Q: What does r2SCAN give for P1 Pd1 Sr1 [P6_3/mmc]?
A: The permittivity at 633 nm (ε1) is -1.2 and the permittivity at 633 nm (ε2) is 11.

Task: estimate the r2SCAN result for In1 Ta1 Zr2 [P4/mmm].
Answer: permittivity at 633 nm (ε1) 6.1 and permittivity at 633 nm (ε2) 19

Q: What does r2SCAN give for Hf2 N1 P1 [P6_3/mmc]?
A: The permittivity at 633 nm (ε1) is 0.27 and the permittivity at 633 nm (ε2) is 21.

Task: estimate the r2SCAN result for Dy1 Na1 O8 Pd6 [Pm-3].
Answer: permittivity at 633 nm (ε1) 0.83 and permittivity at 633 nm (ε2) 13

Q: What does r2SCAN give for Cr1 Ru3 Sc2 [P6_3/mmc]?
A: The permittivity at 633 nm (ε1) is -7.8 and the permittivity at 633 nm (ε2) is 32.

Task: estimate the r2SCAN result for Ag1 Mg3 Pt2 [Cmmm].
Answer: permittivity at 633 nm (ε1) -14 and permittivity at 633 nm (ε2) 13

Q: What does r2SCAN give for Al6 Cu5 Pd1 [Cmmm]?
A: The permittivity at 633 nm (ε1) is -11 and the permittivity at 633 nm (ε2) is 33.

Q: What does r2SCAN give for C1 Fe1 Ru2 Sc1 [P4/mmm]?
A: The permittivity at 633 nm (ε1) is 11 and the permittivity at 633 nm (ε2) is 22.

Q: What does r²SCAN+rVV10 give for As1 Ba2 Sb2 Sc2 [I4/mmm]?
A: The permittivity at 633 nm (ε1) is 9.6 and the permittivity at 633 nm (ε2) is 10.

Task: estimate the r2SCAN result for In5 Ni2 Sc4 [P2/m].
Answer: permittivity at 633 nm (ε1) -2.5 and permittivity at 633 nm (ε2) 16

Q: What does r2SCAN give for Ge12 La1 Pt4 [Im-3]?
A: The permittivity at 633 nm (ε1) is 6.2 and the permittivity at 633 nm (ε2) is 16.

Q: What does r2SCAN give for Ru1 Sc3 Si3 [C2/m]?
A: The permittivity at 633 nm (ε1) is 6.2 and the permittivity at 633 nm (ε2) is 14.

Q: What does r2SCAN give for Al8 Pd4 Sr1 [I4/mmm]?
A: The permittivity at 633 nm (ε1) is -1.1 and the permittivity at 633 nm (ε2) is 16.

Task: estimate the r2SCAN result for Ge2 In3 La3 Rh1 [P-62m].
Answer: permittivity at 633 nm (ε1) 7.2 and permittivity at 633 nm (ε2) 27

Q: What does r2SCAN give for Cu6 Pd1 Rh1 [P4/mmm]?
A: The permittivity at 633 nm (ε1) is -8.9 and the permittivity at 633 nm (ε2) is 19.

Q: What does r2SCAN give for La2RhSn8 [P4/mmm]?
A: The permittivity at 633 nm (ε1) is -12 and the permittivity at 633 nm (ε2) is 27.